the gas-phase reaction NiCl2 + SiH4 → NiHCl + SiH3Cl; r2SCAN-D4//PBE0-D3(BJ) (remark: not checked against measurements; the saddle lies below the separated products; oxidative addition wasn't searched); enthalpy of activation at 298 K (one step, relative to separated reactants) 45.3 kJ mol⁻¹
gas-phase reaction Hf(tBu)4 → HfH(tBu)3 + Me2C=CH2; ωB97M-V//PBE0-D3(BJ) (remark: not checked against measurements); one-step activation enthalpy at 298 K 151.1 kJ mol⁻¹; Δ‡G (one step, 298 K, 1 bar) 153 kJ mol⁻¹; Δ‡G (one step, 500 K, 1 bar) 153 kJ mol⁻¹; Δ‡G (one step, 700 K, 1 bar) 153 kJ mol⁻¹
gas-phase reaction MoOF4 + Si(OH)(CH3)(OSiH3)2 → MoO(OSi(CH3)(OSiH3)2)F3 + HF, second reactant: a molecular model of a silanol beside a methyl; surface modeled: a low-k organosilicate; PW6B95-D3(BJ)//ωB97X-D3(BJ) (ωB97X-V for some structures) (remark: not checked against measurements); enthalpic barrier at 298 K from infinitely separated reactants along the singlet reaction path -2.9 kJ mol⁻¹
gas-phase reaction WCl5 + cyclo[CH2SiH2CH2SiH2] → W(CH2SiH2CH2SiH2Cl)Cl4, second reactant: a molecular model of a carbosilane ring of two Si; surface modeled: a low-k organosilicate; ωB97M-V//ωB97X-D3(BJ) (ωB97X-V for some structures) (remark: not checked against measurements; strong spin-orbit coupling is left out); Δ‡H at 298 K (doublet PES, referenced to separated reactants) 66.2 kJ mol⁻¹
gas-phase reaction Al(dmap)3 + H2O → Al(OH)(dmap)2 + Hdmap, dmap: 1-dimethylamino-2-propoxo; ωB97M-V//PBE0-D3(BJ) (remark: not checked against measurements; the barrier from the reactants' complex may be much higher); enthalpy of activation at 298 K (one step, relative to separated reactants) 22.4 kJ mol⁻¹; one-step Gibbs free energy barrier at 298 K and 1 bar relative to the separated reactants 74 kJ mol⁻¹; one-step Gibbs free energy barrier at 500 K and 1 bar relative to the separated reactants 109 kJ mol⁻¹; one-step Gibbs free energy barrier at 700 K and 1 bar relative to the separated reactants 144 kJ mol⁻¹
gas-phase reaction InH2Ph → InH + C6H6; ωB97M-V//PBE0-D3(BJ) (remark: not checked against measurements); one-step activation enthalpy at 298 K 241.7 kJ mol⁻¹; Δ‡G (one step, 298 K, 1 bar) 238 kJ mol⁻¹; Δ‡G (one step, 500 K, 1 bar) 238 kJ mol⁻¹; Δ‡G (one step, 700 K, 1 bar) 238 kJ mol⁻¹
gas-phase reaction Ni(dmamp)2 + NH3 → Ni(NH2)(dmamp) + Hdmamp, dmamp: 1-dimethylamino-2-methyl-2-propoxo; PBE0-D3(BJ) (remark: not checked against measurements; the saddle lies below the separated products; a ground state's spin is unsure; the products need a change of spin; the barrier from the reactants' complex may be much higher); enthalpy of activation at 298 K (one step, relative to separated reactants) 61.2 kJ mol⁻¹; ΔS^‡ of the elementary step at 298 K and 1 bar, vs. separated reactants -146 J/(mol K)
abstraction MoO2Cl2(g) + SiCl3(g) → MoO2Cl(g) + SiCl4(g); ωB97M-V//ωB97X-D3(BJ) (remark: this method missed its lab check on activation energies); Δ‡H at 298 K (doublet PES, referenced to separated reactants) -9.2 kJ mol⁻¹
abstraction ZrCl4(g) + SiCl3(g) → ZrCl3(g) + SiCl4(g); PBE0-D3(BJ)//ωB97X-D3(BJ) (remark: the same calculation in ωB97M-V missed its lab check on activation energies; the saddle lies below the separated products); Δ‡H at 298 K (doublet PES, referenced to separated reactants) 12.8 kJ mol⁻¹
the gas-phase protolysis AlH(CH3)2 + HCl → AlH(CH3)Cl + CH4; PW6B95-D3(BJ)//ωB97X-D3(BJ) (remark: the same calculation in ωB97M-V missed its lab check on activation energies); enthalpic barrier at 298 K from infinitely separated reactants along the singlet reaction path -5.7 kJ mol⁻¹
the gas-phase abstraction RuCl4 + H → RuCl3 + HCl; r2SCAN-D4//ωB97X-D3(BJ) (remark: the same calculation in ωB97M-V missed its lab check on activation energies; the saddle lies below the separated products; a ground state's spin is unsure; a far lower saddle may exist); enthalpic barrier on the quartet potential energy surface at 298 K with respect to infinitely separated reactants -193.6 kJ mol⁻¹
gas-phase reaction SiH2F2 → SiF2 + H2; RPBE//PBE0-D3(BJ) (remark: the same calculation in ωB97M-V missed its lab check on main-group barriers); ΔH‡(298 K), single step 315.7 kJ mol⁻¹
gas-phase reaction W(O)HF3 → WOF2 + HF; PBE0-D3(BJ) (remark: not checked against measurements); one-step activation enthalpy at 298 K 218.0 kJ mol⁻¹; Δ‡S (one step, 298 K, 1 bar) 12 J/(mol K)
TiCl4 + SiHCl3 → Ti(SiCl3)Cl3 + HCl (silylation, gas phase); CCSD(T)//ωB97X-D3(BJ) (remark: not checked against measurements; its basis overbinds saddles with such heavy atoms, so the barrier is probably too low); enthalpic barrier at 298 K from infinitely separated reactants along the singlet reaction path 206.4 kJ mol⁻¹
the gas-phase reaction Ti(OMe)3(OEt) → TiH(OMe)3 + MeCHO; CCSD(T)//PBE0-D3(BJ) (remark: not checked against measurements; the saddle lies below the separated products); one-step activation enthalpy at 298 K 204.4 kJ mol⁻¹
gas-phase reaction ReO3Me + HF → ReO3F + CH4; PBE0-D3(BJ) (remark: not checked against measurements; the barrier from the reactants' complex may be much higher); enthalpy of activation at 298 K (one step, relative to separated reactants) 127.3 kJ mol⁻¹; ΔS^‡ of the elementary step at 298 K and 1 bar, vs. separated reactants -142 J/(mol K)
gas-phase reaction IrH(PF3)4 + NH3 → Ir(NH2)(PF3)4 + H2; ωB97M(2)//PBE0-D3(BJ) (remark: not checked against measurements; a lower saddle may have been missed; the barrier from the reactants' complex may be much higher); enthalpy of activation at 298 K (one step, relative to separated reactants) 336.6 kJ mol⁻¹
the gas-phase protolysis Al(CH3)2Cl + N2H4 → Al(NH2NH)(CH3)Cl + CH4; PW6B95-D3(BJ)//ωB97X-D3(BJ) (remark: the same calculation in ωB97M-V missed its lab check on activation energies); enthalpic barrier at 298 K from infinitely separated reactants along the singlet reaction path 15.4 kJ mol⁻¹
gas-phase insertion reaction of SiCl2 with GeH4 giving GeH3SiHCl2; ωB97M-V//ωB97X-D3(BJ) (remark: this method missed its lab check on activation energies); enthalpic barrier at 298 K from infinitely separated reactants along the singlet reaction path 91.0 kJ mol⁻¹
gas-phase oxidative-addition pathway from MoI4 + HCl to MoHClI4; PBE0-D3(BJ)//ωB97X-D3(BJ) (remark: the same calculation in ωB97M-V missed its lab check on activation energies); enthalpic barrier at 298 K from infinitely separated reactants along the singlet reaction path 118.8 kJ mol⁻¹
the gas-phase protolysis NiCp2 + N2H4 → Ni(NH2NH)Cp + CpH; PBE0-D3(BJ)//ωB97X-D3(BJ) (remark: the same calculation in ωB97M-V missed its lab check on activation energies); enthalpy of activation at 298 K (triplet pathway, from separated reactants) 120.7 kJ mol⁻¹
gas-phase reaction AlH2(OiPr) → AlH + iPrOH; ωB97M(2)//PBE0-D3(BJ) (remark: not checked against measurements); one-step activation enthalpy at 298 K 299.4 kJ mol⁻¹
gas-phase reaction RuO4 + HOSiH2OSiH2OH → RuO3(OSiH2OSiH2OH)(OH), path: proton relay through the neighboring OH; second reactant: a molecular model of a pair of neighbouring silanols; surface modeled: silica; PBE0-D3(BJ)//ωB97X-D3(BJ) (remark: not checked against measurements; the direct proton transfer may be lower); enthalpic barrier at 298 K from infinitely separated reactants along the singlet reaction path 113.1 kJ mol⁻¹
gas-phase protolysis SiH3N(CH3)2 + N2H4 → SiH2(N(CH3)2)(NHNH2) + H2; PBE0-D3(BJ)//ωB97X-D3(BJ) (remark: the same calculation in ωB97M-V missed its lab check on activation energies); enthalpic barrier at 298 K from infinitely separated reactants along the singlet reaction path 116.0 kJ mol⁻¹